a bilayer of GaSe-type Ga2SSe (S-Ga-Ga-Se from the bottom) on SnS2 in AbC AccA stacking, sites lettered from the bottom, anions in capitals, strained to a common lattice by DFT (LDA) (remark: not checked against measurements) => Ev vs. top-surface vacuum level -5.968 eV, conduction band minimum relative to the top vacuum level -5.111 eV
H-capped 4H-SiC(000-1) with 9.2 H per nm² swapped for I (one H on every top C before exchange), 0.98 nm² cell by r2SCAN+rVV10 (remark: on the hexagonally stacked one of this polytype's two terraces; this coverage is unstable against its neighbours, or a lower structure was missed) => Bader charge state (average net charge) of newly added I attached to 1 C 0.07 e, mean I-C bond distance for added I coordinated to 1 C 2.235 Å
amorphous hydrogenated silicon with 10 at.% hydrogen content (simulated as H12Si108), reaction Si-H + HCl → Si-Cl + H2 of one molecule with one Si-H bond, at one 1.5 Å bond picked as typical, with the attacked Si bonded to H at 1.50, Si at 2.38, Si at 2.39 and Si at 2.41 Å, and the leaving H to 1 Si by r2SCAN+rVV10 (remark: a learned potential made the glass; some cells of the glass have a lower form) => change in zero-point energy on forming the prereaction complex from the gas-phase molecule and the empty glass 0.06 eV, zero-point energy correction to the transition-state energy relative to the free gas and the empty glass 0.01 eV, ZPE correction to the reaction energy (relative to the free gas and the empty glass, by-product removed to the gas phase) -0.08 eV
TiN(111)/o-Hf0.5Zr0.5O2/TiN(111) capacitor with 5.6 excess O atoms/nm², Ti atom (bonded to 3 N at 2.00 to 2.09 Å, 1 F at 2.12 Å and 1 O at 2.19 Å; bonded to the added F; in the electrode's outer plane that the polarization points away from) at interstitial F (2.1 Å into the orthorhombic Hf0.5Zr0.5O2 from the electrode's outer plane that the polarization points away from) in a stack by DFT (r2SCAN) (remark: one small model of the interface; the oxide has a head-to-head domain wall) => q_Bader(Ti) in the ground state 1.76 e
adsorbed Ir monomer on compressively strained Ag(111) (1.5%, biaxial) by RPBE (remark: the same calculation in r2SCAN+rVV10 missed its lab check on metal adatoms; functionals disagree on its spin) => adatom adsorption energy, E_ads = E(slab+atom) − E(slab) − E(atom) -2.590 eV
uncovered β-Ga2O3 (010) surface, ordered monolayer of the carboxylic acid C5H10O2 (R-COOH → RCOO* + H*, R = butyl, H* on a surface anion), 2.91 molecules per nm², 2 per cell by rev-vdW-DF2 (remark: not checked against measurements; the uncoated surface has a lower, rebuilt form) => grafting energy per molecule from the vapour onto the ungrafted surface (favourable when negative) -2.85 eV, ΔE_rxn per unit area (vs uncoated surface + gas, negative if exothermic) -8.3 eV/nm²
cubic BN (F-43m) with O/(O+N) = 6.25% (5.3×10²¹ cm⁻³), periodic array of neutral dopants, at the undoped r2SCAN lattice, no spin-orbit coupling by TASK on r2SCAN geometries (remark: not checked against measurements) => Fermi energy referenced to the CBM (RBA, dopant-free host, same electron density) 1.193 eV, density of states at the Fermi energy for a rigid-band model of the pristine host with equal electron density 7.5e+21 per eV per cm³
hydroxylated m-ZrO2(001) with 7.5 bridging OH/nm², band of the Zr-O stretch of O bonded to Mo and Zr (one mode per cell) at the reacting site after the step O-H* + MoO2Cl2 → O-MoO2Cl* + HCl, 1.1 nm² cell by r2SCAN+rVV10 (remark: such values missed their lab check in r2SCAN+rVV10; the product may have lower forms; less sure, as it couples to atoms that were held) => harmonic normal-mode frequency 412 cm^-1, ω_harm (D in place of H) 405 cm^-1
amorphous InGaZnO_x (In/Ga/Zn molar ratio 1/3/2), O atom (bonded to 3 Ga; 3.49 Å from the defect) at interstitial H (charge +1; as a hydroxyl; nearest metals Ga at 2.3 Å, Zn at 2.4 Å, Zn at 2.4 Å, Ga at 2.7 Å and Zn at 2.7 Å) by DFT (r2SCAN) (remark: not checked against measurements; a learned potential made the glass; without the cell's charged background, about 0.2 eV higher per unit of positive charge; with the core hole its sign may differ) => O 1s binding energy shift in the initial-state approximation, relative to the O mean in the pristine film 0.27 eV, change in the atom's initial-state O 1s binding energy on introducing the defect 0.04 eV
elementary step Hf(NH)F4* → Hf(NH)F3* + F* at the Hf/N-terminated (100) surface of HfN by rev-vdW-DF2 => hafnium-fluorine distance in the activated complex (bond being broken) 3.73 Å, ν_imag of the transition state (magnitude, slab frozen) 79 cm^-1, net Bader charge of the adsorbate at the transition state -1.69 e, change in forward activation energy on including zero-point energy -0.02 eV
acid hydrolysis of the Cd–Te bond in the CdTe cluster model Cd(OH)(H2O)2-TeH by aqueous H3O⁺, 3 further explicit waters, etchant at 1 mol/L, hydrolysis by B3LYP-D4/C-PCM (remark: this method missed its lab check; the metal has fewer neighbors than in many solids, so may react far more easily than its film; the metal may hold too few waters; ωB97M-V's barriers on metals are below measured ones) => ΔG at 25 °C from the lower to the upper of the two points defining the ωB97M-V barrier 69.0 kJ mol⁻¹
alpha-Al2O3, Ca–H complex (Ca_Al–H_i), in its lowest form at each charge by DD-r2SCAN (remark: the supercell may bias an open shell's anisotropy; not checked against measurements) => lowest principal value of the defect elastic dipole, q = +2, Fermi energy at the valence-band maximum (expansion positive) 17.4 eV, P2 (principal elastic dipole components ordered P1 ≤ P2 ≤ P3, positive = expansive), q = +2, EF = E_VBM 26.6 eV, maximum eigenvalue of the elastic dipole tensor Pij for q = +2 and EF = E_VBM (positive = expansive) 42.4 eV
hexagonal La2O3 in P-3m1, Si–Zr complex (Si_La–Zr_La), charge +1, spin 1/2, about Cs symmetry, nucleus: Zr with 5 O at 2.04 to 2.45 Å and 1 Si at 3.09 Å, part of the defect and with the most spin by hybrid DFT (HSE06) (remark: not checked against measurements; this charge is never the stable one) => ⁹¹Zr nuclear quadrupole coupling constant (NQCC) -73.8 MHz, η_EFG 0.01
RhSi in Pnma, P on Si's site near Si on Rh's site by DFT-PBEsol (remark: not checked against measurements) => formation energy relative to the P_Rh substitution -0.32 eV
Ge-Si oxidation in GeH(SiH3)(OH)-SiH3 (cluster model for SiGe) by peroxyethanoic acid with added HF, aqueous, 3 further explicit waters, etchant at 1 mol/L, its parts already together, multistep oxidation by ωB97M-V/C-PCM//B3LYP-D4 (remark: this method missed its lab check; the change with temperature is unreliable; ωB97M-V's barriers for Ge and SiGe are far above those from measured etch rates) => log10 of the per-bond transition state theory rate in s⁻¹ at 80 °C with 1 M preformed etchant complex -1.1
hexagonal GaN, S–vacancy complex (S_N–V_N), in its lowest form at each charge by DFT (r2SCAN) (remark: not checked against measurements) => defect relaxation volume for q = 0 11.0 Å^3, slope of the defect formation energy versus biaxial strain in the (001) plane (tensile positive) for charge state 0 -129 meV/%, strain sensitivity of the defect formation energy under [100] uniaxial tensile stress, signed minimum over orientations (q = 0) -89 meV/%, rate of change of the formation energy with uniaxial-stress tensile strain along [100], q = 0, highest value over orientations 47 meV/%